Simulation summary

According to PBEsol on HSE06 geometries, the Ti–C complex (Ti(Si)–C(Si)) in 4H-silicon carbide (4H polytype, charge -1, spin 1/2, on the quasi-cubic site of Si and the quasi-cubic site of Si, about C1 symmetry, nucleus: Si with 4 C at 1.84 to 1.91 Å, 3.01 Å from the atom with the most spin) (remark: rough, as it's sensitive to the k-mesh; the isotropic part lacks core polarization) has a ²⁹Si Fermi contact term of -16.4 MHz and a silicon-29 dipolar hyperfine coupling constant (A∥ − A_iso)/2 of 0.15 MHz.